{"compound": "NpAs2", "space_group": "P4/nmm", "method": "r²SCAN+rVV10", "theoretical VBM–CBM gap [eV]": 0.0}
{"compound": "UGe2", "space_group": "Cmmm", "method": "r²SCAN", "bulk modulus K [GPa]": 81}
{"compound": "Y3In5O12", "space_group": "Ia-3d", "method": "HSE06", "atomic volume [Å3/atom]": 14}
{"compound": "Ge3N4", "space_group": "P31c", "system": "(0001) surface", "method": "DD-RSH-CAM, as a correction to r²SCAN", "remark": "about 0.3 eV less on a face of like energy", "EA (DD-RSH-CAM) [eV]": 3.43, "IP (DD-RSH-CAM, most stable surface) [eV]": 7.98}
{"compound": "CdIn4P4S", "space_group": "R3m", "method": "r²SCAN", "shear modulus [GPa]": 30, "Young's modulus E [GPa]": 79}
{"compound": "Ca4HfN4", "space_group": "P-1", "method": "derived from HSE06, and from the study of doping limits (r²SCAN, against HSE06's band edges)", "energy span from the hole-doping limit to the electron-doping limit [eV]": 2.01}
{"compound": "Na8Al6Si6O25", "space_group": "R3", "method": "r²SCAN", "hole polaron level depth (ε_pol − E_VBM) [eV]": 2.11, "self-trapping energy EST of a hole [eV]": 1.058}
{"compound": "Sr2CeO4", "space_group": "Pbam", "method": "r²SCAN+rVV10", "hole polaron level depth (ε_pol − E_VBM) [eV]": 0.94, "self-trapping energy EST of a hole [eV]": 0.38}
{"compound": "Hf3Co2Zn3(010) surface", "space_group": "Cmcm", "method": "the study of adsorption in HSE06+D4 (starting from r²SCAN's structures)", "HSE06-D4 Ead of O [eV]": -2.373}
{"compound": "ThTcGe2", "space_group": "Pnma", "method": "r²SCAN+rVV10", "mass per unit volume [g/cm3]": 9.85, "ΔE vs. competing phases [meV/atom]": 38, "E_coh [eV atom⁻¹]": 5.87, "DOS at the Fermi level [per eV per atom]": 0.71}
{"compound": "Fe3Pd4", "space_group": "C2/m", "method": "r²SCAN", "shear modulus [GPa]": 50, "Young's modulus E [GPa]": 138}
{"compound": "MnFe4Si3", "space_group": "Cmcm", "method": "r²SCAN", "atomic volume [Å3/atom]": 12}
{"compound": "A-type Dy2O3", "method": "r²SCAN", "remark": "4f levels left out", "theoretical VBM–CBM gap [eV]": 4.7, "expt.": "Dy2O3 (Ia-3): band gap 5.0 eV"}
{"compound": "Tb2RuAl4Si2", "space_group": "I4/mmm", "method": "r²SCAN", "atomic volume [Å3/atom]": 19}
{"compound": "Lu2Ru2O7", "space_group": "Fd-3m", "system": "interstitial P", "method": "r²SCAN", "remark": "may include the filling of a band", "E_bind (single P interstitial) [eV]": 0.43}
{"compound": "Ag2HgSiSe3S", "space_group": "Cm", "method": "HSE06 with spin-orbit coupling", "offset of the lowest direct bandgap above the fundamental bandgap (HSE06 hybrid functional with spin–orbit interaction) [eV]": 0.09, "decrease in the HSE06 bandgap on including SOC [eV]": 0.02}
{"compound": "CaMg24Zn3Ni4O32", "space_group": "I4/mmm", "method": "r²SCAN+U", "largest local moment [μB]": 1.65, "saturation magnetic polarisation Js [T]": 0.00, "energy of the lowest non-ferromagnetic order relative to the ferromagnetic state [meV per magnetic atom]": -94}
{"compound": "MgZn4Se5", "space_group": "I-4", "method": "r²SCAN+U, scaled to measurement", "Eem(Mn²⁺) from r²SCAN+U [eV]": 2.24}
{"compound": "Ti3SnO", "space_group": "Cmcm", "method": "LDA", "net magnetization [μB per atom]": 0.0}
{"compound": "Ca3Zr2O7", "space_group": "I4/mmm", "method": "HSE06", "theoretical minimum direct band gap [eV]": 5.09, "bandgap calculated with spin–orbit coupling (SOC) [eV]": 4.63}
{"compound": "InSiSe3", "space_group": "P-31m", "method": "DD-RSH-CAM with spin-orbit coupling", "theoretical DD-RSH-CAM minimum direct gap minus fundamental gap [eV]": 0.38}
{"compound": "BaAu3In3(001) surface", "space_group": "Pmmn", "method": "r²SCAN", "remark": "on the Ba side of (001), N next to Ba, H to Au and Ba", "r2SCAN NH3(g) dissociative chemisorption barrier [eV]": 0.37, "ΔE‡_diss(NH3*, r²SCAN) [eV]": 1.00, "r2SCAN transition-state energy for NH3 dissociation [eV]": 0.37}
{"compound": "Mg2AsN3", "space_group": "Imm2", "method": "r²SCAN", "net magnetization [μB per atom]": 0.0}
{"compound": "Sc2(SeO3)(SeO4)(TeO3)", "space_group": "P21/c", "system": "neutral O vacancy (VO), oxygen-rich environment", "method": "r²SCAN+rVV10", "defect formation energy [eV]": 1.1}
{"compound": "Pb2ZrTiO6", "space_group": "P4mm", "system": "(001) surface", "method": "r²SCAN", "surface energy [J/m²]": 0.7}
{"compound": "CuTi4V7O28", "space_group": "P1", "method": "r²SCAN", "shear modulus [GPa]": 29, "Young's modulus E [GPa]": 72}
{"compound": "ZnSiAsP(010) surface", "space_group": "Cc", "method": "the study of adsorption in HSE06 (starting from r²SCAN's structures)", "oxygen adsorption energy calculated with the HSE06 hybrid functional [eV]": 0.41, "sulfur adsorption energy calculated with the HSE06 hybrid functional [eV]": -0.04, "HSE06 adsorption energy of O relative to that of S [eV]": 0.448}
{"compound": "Nd5CuTe4", "space_group": "I4/m", "system": "neutral Te vacancy (VTe)", "method": "r²SCAN+rVV10", "remark": "4f moments left out", "net moment change per monovacancy (ΔM_vac) [μB]": 0.00}
{"compound": "La24Al7VO48", "space_group": "Cm", "method": "HSE06", "atomic volume [Å3/atom]": 16}
{"compound": "Cu3HgTe2", "space_group": "C2/m", "method": "HSE06", "theoretical VBM–CBM gap [eV]": 0.0}
{"compound": "Ba2HfO4", "space_group": "I4/mmm", "system": "neutral O vacancy (VO), oxygen-rich environment", "method": "r²SCAN", "defect formation energy [eV]": 6.7}
{"compound": "BaV2O6", "space_group": "Pnma", "method": "HSE06", "theoretical minimum direct band gap [eV]": 4.41}